Simulation summary

In4Bi2SeS (F222) | DFT-HSE06 | D(E) averaged from about 0.4 eV below to about 0.4 eV above EF 0.266 states/eV per atom | mixing energy relative to In2BiSe and In2BiS in the I41/amd structure 1.657 meV atom⁻¹
CoRuP2 (P21/m), (001) surface plane, film 5.8 angstroms in thickness | optPBE-vdW | work function 5.37 eV
LaZnAl (Imm2), neutral La vacancy (site 1 of 2), 24 atoms per supercell | DFT-HSE06 (remark: doubtful: the average over energy may be far from the value at the Fermi level itself, and can even change the other way) | D(E) averaged from about 0.4 eV below to about 0.4 eV above EF 0.396 states/eV per atom
Sr3GeO5 (I4/mcm), Si-for-Ge substitution, 1 out of 4 | HSEsol | calculated widest gap in the density of states around EF 4.689 eV | calculated energy of the lowest unoccupied state relative to the highest occupied state 4.689 eV
TaNb5As2P4 (Cm), neutral Ta-on-Nb antisite (site 4 of 5), 36-atom cell | DFT-r2SCAN | avg. 1NN radial relaxation around the defect (+ outward, − inward) -0.004 Å | displacement d_max of the most displaced host atom 0.006 Å
Ta4Nb (I4/m), (001) surface, 6.6 Å film | DFT-r2SCAN | average nearest-neighbour interatomic distance 2.757 Å | distance between the top and bottom atomic planes of the slab 4.856 Å | shortest interatomic distance 2.744 Å
Sn2As2Se5 (P-3m1), S-for-Se substitution (next to 3 As), 1 out of 20 | DFT-HSE06 (remark: doubtful: it includes the strain energy of another functional's geometry) | substitution energy E_sub 0.17 eV
ScOF (scandium oxyfluoride) (P41212), Se-for-O substitution, 1 out of 16 | DFT-PBEsol | substitution energy E_sub 5.01 eV
Co2PtNi2 (C2/m), (001) surface plane, film 12.1 angstroms in thickness | HSEsol (remark: doubtful: it includes the strain energy of another functional's geometry) | γ_surf 2.04 J m⁻²
HfTa2NbC4 (Pmm2), neutral Ta vacancy (site 1 of 2), 32 atoms per supercell | vdW-DF2 (remark: doubtful) | D(E) averaged from about 0.4 eV below to about 0.4 eV above EF 0.273 states/eV per atom
Na2CdTiO4 (I-4) | DFT-PBEsol | elastic constant C13 58.67 GPa | elastic constant C33 72.69 GPa | elastic constant C44 33.46 GPa | polycrystalline Poisson's ratio ν (Hill average) 0.353 | polycrystalline longitudinal elastic wave velocity vl 4.978 km s⁻¹ | isotropic aggregate VS 2.375 km s⁻¹
Na5Li3 (Im-3m) | DFT-PBEsol | incompressibility 9 GPa
Ti2Ta2NbRu5 (P4/mmm) | r²SCAN+SOC | formation enthalpy -0.56 eV/atom
HfTaAg (P4/nmm) | DFT-r2SCAN | D(E) averaged from about 0.2 eV below to about 0.2 eV above EF 0.802 states/eV per atom
Cs2RuCl6 (cesium hexachlororuthenate(IV)) (Fm-3m), (110) surface plane, film 3.6 angstroms in thickness | HISS | calculated E_gap 2.90 eV
ScPtGa (Pnma), Zr-for-Sc substitution, 1 out of 8 | WC | D(E) averaged from about 0.4 eV below to about 0.4 eV above EF 0.560 states/eV per atom
Ta3W2 (I4/mmm), neutral Ta vacancy (8-fold site), 25-atom cell, W-rich | OFR2 (remark: doubtful: it includes the strain energy of another functional's geometry) | formation energy 5.00 eV
In5Ga3Te4Se4 (Cm), neutral Ga-on-In antisite defect (site 1 of 5), 48-atom cell, chemical potentials of the pure elements | optB88-vdW (remark: doubtful: it includes the strain energy of another functional's geometry) | formation energy 0.03 eV
Ga3AlNP3 (Pmm2), In substituting for Ga (site 3 of 3), 1 in 12 | optB88-vdW (remark: doubtful: it includes the strain energy of another functional's geometry) | substitution energy E_sub 0.81 eV
La2Ru2Ga (C2/c) | TM | D(E) averaged from about 0.4 eV below to about 0.4 eV above EF 0.715 states/eV per atom
FeSeO4 (iron(II) selenate) (Pmn21), (100) surface plane, film 11.9 angstroms in thickness | HSE12 (remark: not the ground state; doubtful: the cell isn't fully relaxed) | γ_surf 0.36 J m⁻²
CrPt (P4/mmm), (101) surface, 8.7 Å film | DFT-PBEsol (remark: not the ground state; doubtful: the cells may be in different spin or electronic states, so their differences needn't come from the stated change) | γ_surf 2.20 J m⁻²
chalcopyrite zinc silicon phosphide, Pb-for-Si substitution, 1 out of 8 | SevenNet-0 (machine-learned potential) | substitution energy E_sub 2.06 eV
Cd2Sn2P3As (C2) | DFT-r2SCAN | elastic Debye temperature θD 275.4 K